DD-PBE0 on HSE06 geometries gives C on Al's site next to Si on Al's site in α-Al2O3 [R-3c] (charge +1, spin 1/2, about C3 symmetry, nucleus: Al with 6 O at 1.84 to 1.97 Å, 2.84 Å from the atom with the most spin, mean of 3 alike) a ²⁷Al quadrupolar coupling constant of 5.83 MHz and a Voronoi atomic spin population ρ of 0.001 electrons.
RPBE//r2SCAN+rVV10 predicts that the reaction O-H* + Ti(OMe)4 → O-Ti(OMe)3* + MeOH (first ligand exchange) on hydroxylated α-cristobalite SiO₂(101) (single silanols, 4.9 OH/nm²) (1.63 nm² cell) (remark: r2SCAN+rVV10 missed its lab check on barriers) has an activation energy from the adsorbed state of 0.08 eV, an ETS relative to the separated reactants of 0.64 eV, a back-reaction barrier from the surface-bound products of 0.53 eV and an effective activation barrier E_eff (maximum height of any state above any preceding state, desorption included) of 0.64 eV.
DFT-r2SCAN gives Mn at the coincidence interface of Cu(111) with Ta-terminated rock-salt TaN(111) (one solute atom per 0.72 nm², matched at 13:9 surface cells, rotated by 13.9°, TaN strained by -2.3% and -2.3%) (remark: this method missed its lab check; an idealized interface, with no sites tried inside the TaN; the partner has distorted; the conductor would break within itself first) a Rice-Wang change in work of separation per solute atom, solute on the Cu fracture surface (negative if embrittling) of -0.03 eV and a Δ(2γ_int), solute on the Cu fracture surface of -0.01 J m⁻².
HISS gives an N dangling bond (backed by two Si and one Ga) with added H near the interface of Si3N4 on the polar faces of GaN (1.3 Å into the amorphous Si3N4 from interface 1, the Ga face, (0001), of GaN against Si3N4) (remark: one site in one model; a lower structure may be missing; a form with H as a separate proton is probably lower; not checked against measurements) a binding energy relative to an isolated H atom (positive if bound) with the Fermi level at the valence band maximum of GaN of 3.41 eV.
PW6B95-D3(BJ)//ωB97X-D3(BJ) gives the metathesis reaction SiBr₄ + AlI₃ → SiBr₃I + AlBrI₂ in the gas phase (remark: not checked against measurements) a ΔH_rxn at 298 K of 1.3 kJ/mol.
DFT-HSE06 gives a Si dangling bond (backed by three O) with added O near the interface of SiO2 on Si(110) (4.3 Å into the amorphous SiO2 from interface 2) (remark: one site in one model; shallow levels aren't counted; a lower structure may be missing) a stable charge state at the Si VBM of 0.00 e and a thermodynamically stable charge state for EF at the Si CBM of -1 e.
HSE06 ΔSCF on r2SCAN geometries gives V_N-Ca_Al in 2H-AlN (charge +2, atom: N with 3 Al at 1.83 to 1.84 Å and 1 Ca at 2.21 Å, 2.2 Å from the defect) (remark: such values missed their lab check) an EB(N 1s) − EB(N 1s, perfect crystal) of -0.23 eV.
HISS gives C_Si in beta-Si₃N₄ (net spin 1 μB at charge -3 and 0 μB at charge -4) (remark: one charge is never the lowest (negative U); it has rearranged away from the named sites; the same atoms are lower as another defect; an unsure charge correction) a mass-weighted lattice relaxation ΔQ between the -3 and -4 charge states of 4.96 amu^½ Å and a maximum ionic displacement between the -3 and -4 charge states of 0.57 angstrom.
DFT-r2SCAN predicts that vacancy-assisted Ge migration in Mo₃Si [No. 223] (on Mo's site, paired with a vacancy of Mo) (remark: not checked against measurements) has a solute–vacancy binding enthalpy at 0 K (positive when the pair is bound) of 0.56 eV.
RPBE on r2SCAN geometries predicts that vacancy-assisted Sc migration in Ti₃SiC₂ [No. 194] (on Si's site, paired with a vacancy of Si) (remark: not checked against measurements; activation energies built on it missed their lab check) has an in-plane migration barrier, (001) plane of 0.89 eV and a highest transition-state energy among the impurity hops, referenced to the ground-state impurity–vacancy complex of 0.89 eV.
HISS gives a Ge dangling bond (backed by two Ge and one O) with added O near the interface of GeO2 on Ge(001) (0.8 Å into the Ge from interface 1) (remark: one site in one model; a metastable level in HSE06; a lower structure may be missing; the passivant also bonds to other atoms; includes a wider rearrangement of the stack; its depth differs with its charge; the same calculation in HSE06 missed its lab check) a 0/-1 trap level above the germanium valence band edge of 0.27 eV.
HSE06 on r2SCAN+rVV10 geometries gives antipolar orthorhombic (Pbca) Hf0.5Zr0.5O2 with Sc on 3.12% of the cation sites and F on 1.56% of the anion sites (stress-free, one quasi-random Zr16Hf15ScO63F cell) (remark: not checked against measurements) a HOMO energy relative to the polar Pca2_1 phase, anion-aligned of -0.12 eV and a ΔEC relative to the polar Pca21 phase (aligned at the anions) of -0.15 eV.
r2SCAN+rVV10 predicts that a single Al adatom on bare monoclinic ZrO2(-111) (remark: this method missed its lab check on barriers) has a lowest-barrier direction's hop activation energy of 0.907 eV and an adatom migration barrier for hopping in the second most favorable direction of 1.055 eV.
transition-state theory on rev-vdW-DF2//r2SCAN+rVV10 gives the etch step *Ga + *AsH2 + HBr(g) → *Ga-Br + AsH3(g) (HBr turning AsH2 into AsH3; once the site has reacted with 2 HBr) on bare GaAs(110) slab (1.35 nm² cell) (remark: not checked against measurements; the barrier may be largely the molecule's release from another site) a log10 reaction rate (s⁻¹ per free site, from gas, 1 Torr, 250 °C) of 4.3, a log10 reaction rate (s⁻¹ per free site, from gas, 1 Torr, 600 °C) of 3.6, a log10 of the rate constant in s⁻¹ for reaction from the adsorbed state at 25 °C of 5.4, a log10 of the rate constant in s⁻¹ for reaction from the adsorbed state at 250 °C of 8.3 and a log10 of the rate constant in s⁻¹ for reaction from the adsorbed state at 600 °C of 9.9.
RPBE//rev-vdW-DF2 predicts that the reaction TiCp2(NH)* → TiCp(NH)* + (Cp)* on N/Ti-terminated TiN(100) has a barrier height from the adsorbed reactant to the transition state of 0.14 eV.
TASK gives Ga vacancy near the interface of coherently strained Al₀.₅Ga₀.₅N on GaN(0001) (1.0 Å into the GaN from interface 1, the Ga face, (0001), of GaN against Al0.5Ga0.5N, at a site bonded to 4 N) (remark: one site in one model; a metastable level in HSE06; the defect moves or rebonds away from this site; includes a wider rearrangement of the stack; the same calculation in HSE06 missed its lab check) a +3/+2 CTL relative to the GaN VBM of 0.46 eV.